Calculated properties

| formula | space group | system | theory | remark | result | experiment |
|---|---|---|---|---|---|---|
| rhombohedral BInP2 (11-20) | R3m | 3.6 Å film | r2SCAN+rVV10 | doubtful: it includes the strain energy of another functional's geometry | surface energy 0.3 J/m^2 | - |
| tetragonal Al2RhRu | P4/mmm | - | r2SCAN meta-GGA | - | Debye temperature derived from elastic moduli 559.1 K | - |
| CaAl2Si2 | P-3m1 | (11-20) surface, 4.2 Å film | DFT-LDA | - | ionization potential 4.5 eV | - |
| HfSn3S8 | P-3m1 | - | rVV10 | - | V/N 24 A^3/atom | - |
| monoclinic Co5Fe2 (1 0 0) | C2/m | 8.1 Å film | DFT (PBE) | - | vacuum work function 4.4 eV | - |
| trigonal As2AuCo (10-10) | P-3m1 | 13.3 Å film | DFT-LDA | - | vacuum work function 5.0 eV | - |
| marcasite-type osmium diphosphide (0 1 0) | Pnnm | 11.8 Å film | WC | doubtful: it includes the strain energy of another functional's geometry | surface energy 2.1 J/m^2 | - |
| orthorhombic ordered Si0.5Ge0.5 | Amm2 | - | DFT (PBE) | - | formation energy from the elements 0.0 eV per atom | - |
| bcc iron (0 0 1) | Im-3m | 4.3 Å film | DFT (PBE) | - | net spin moment 2.8 μ_B/atom | - |
| tetragonal LiAlO2 (lithium metaaluminate) | P4_12_12 | Co replacing Al, 1 in 8 | DFT (PBEsol) | - | substitution energy 6.3 eV | - |
| monoclinic Cd3HgS2Se2 | Pm | - | PBE+D3 | - | electron effective mass m* 0.05 m0 | - |
| tetragonal Al2CoCu (1 1 0) | P4/mmm | 4.0 Å film | PW91 | doubtful: it includes the strain energy of another functional's geometry | surface energy 1.6 J/m^2 | - |
| fluorite-type strontium chloride | - | - | SCAN | - | calculated band-gap energy 5.9 eV | band gap 7.5 eV |
| CdCl4Mn | - | 2D form | HSE06 hybrid DFT | - | electron affinity χ 3.4 eV | - |
| orthorhombic dimolybdenum carbide (0 0 1) | - | 5.2 Å film | DFT (PBEsol) | - | average DOS within approximately ±0.2 eV of the Fermi level 0.694 states/eV per atom | - |
| 3C-silicon carbide | - | neutral vacant C site, 32-atom cell | r2SCAN meta-GGA | - | average outward movement of the atoms coordinating the defect site -0.014 angstrom; max. displacement of host atoms 0.014 angstrom | - |